monoclinic HfO2 (P21/c), S on O's site next to Zr on Hf's site, charge -1, spin 1/2, on the O site with 3 Hf at a mean 2.08 Å, about C1 symmetry by DD-PBE0 on HSE06 geometries -> total spin population on the Hf atoms 0.23 electrons, total spin population on the O atoms 0.28 electrons, total spin population on the S atoms 0.02 electrons, total spin population on the Zr atoms 0.47 electrons
hafnon (hafnium orthosilicate), Hf-site vanadium, charge -1, spin 1, about Cs symmetry by PBEsol on HSE06 geometries -> total spin population on the Hf atoms 0.01 electrons, total spin population on the O atoms 0.11 electrons, total spin population on the Si atoms 0.01 electrons, total spin population on the V atoms 1.86 electrons
cubic Y2O3 (Ia-3), Hf on Y's site next to Hf on Y's site, charge -1, spin 1/2, on the Y site with 6 O at a mean 2.28 Å and the Y site with 6 O at a mean 2.28 Å, about C1 symmetry by DD-PBE0 on HSE06 geometries -> total spin population on the Hf atoms 0.00 electrons, total spin population on the O atoms 0.37 electrons, total spin population on the Y atoms 0.62 electrons
hafnium zirconate (Pc), Hf-site Si paired with O-site N (Si_Hf–N_O), polar orthorhombic phase, Hf and Zr in alternate (001) planes, charge 0, spin 1/2, on the O site with 2 Hf and 1 Zr at a mean 2.11 Å, about C1 symmetry by PBEsol on HSE06 geometries (remark: this charge is never the stable one) -> total spin population on the Hf atoms 0.01 electrons, total spin population on the N atoms 0.76 electrons, total spin population on the O atoms 0.24 electrons, total spin population on the Si atoms -0.01 electrons, total spin population on the Zr atoms 0.00 electrons